crystal	symmetry	system	functional	remark	result
Zn8AlGa	C2/m	-	r²SCAN	-	mean atomic volume 14.8 Å³/atom
BaCaB4F16	C2/m	-	rev-vdW-DF2	-	average electron effective mass 1.07 m_e
Pd13Te3	Fd-3m	P on the Te site (site 1 of 2), 1 out of 6	PET-MAD-S 1.6 (machine-learned potential)	-	substitution energy E_sub -0.87 eV
TiSnS4	P21/c	-	r²SCAN	-	N(E) within ~0.4 eV of E_F 0.305 states/eV per atom
Li18Th9As17Se	R3m	-	GGA-PBEsol	-	computed widest gap in the density of states around E_F 1.007 eV; computed gap between the highest occupied and lowest unoccupied levels 0.000 eV
L12 Mn3Ge	Pm-3m	Re substituting for Mn, 1 in 24	r²SCAN	-	unit-cell parameter a 3.801 angstrom; doped-site bond distance d_avg, averaged over the 12 nearest neighbours 2.685 angstrom; relative change in volume per atom 1.734 %
rhombohedral Ni3Se2	R32	-	GGA-PBEsol	-	computed E_gap 0.00 eV
SrIn5	Cmmm	(100) surface, 7.0 Å film	HISS	doubtful: it includes the strain energy of another functional's geometry	surface energy 0.50 J/m^2
CaCo2P2	-	(100) film, about 8 Å thick (on the ordered crystal's own axes), with Ba for the outermost Ca	mBEEF	-	N(E) within ~0.2 eV of E_F 0.689 states/eV per atom
CaSn4Se6	-	thin film exposing the (100) face, thickness t ≈ 9 Å (ordered-cell indices), Te substitution at the outermost Se sites	rev-vdW-DF2	-	N(E) within ~0.2 eV of E_F 0.369 states/eV per atom
RuIr2Co	Cm	-	GGA-PBEsol	-	shortest interatomic contact 2.591 angstrom
TiPtAl5	P4/mmm	neutral Al vacancy (11-fold site), periodic cell with 28 atoms	TM	-	N(E) within ~0.4 eV of E_F 0.451 states/eV per atom
V2WMoS8	P3m1	neutral Mo antisite on the vanadium site (site 1 of 2), 36-atom supercell, referenced to the pure elements	r2SCAN+D3(BJ)	-	formation enthalpy 0.50 eV
GdBiO3	Cm	N on the O site (site 4 of 4), 16.7% N doping	r²SCAN	-	total magnetic moment per cell 15 Bohr magnetons; highest spin magnetic moment among all atomic sites 6.910 Bohr magnetons
Mg2Cd3Se2Te3	Cm	(010) face, t_film = 8.9 Å	GGA-PBEsol	-	computed direct band gap 1.829 eV
BaSr2Ti3O9	P4/mmm	neutral Sr vacancy, 30-atom supercell, referenced to the pure elements	MACE-MPA-0+D3(BJ) (machine-learned potential)	doubtful: the cell's symmetry or starting geometry may have kept it from a lower structure	formation enthalpy 8.94 eV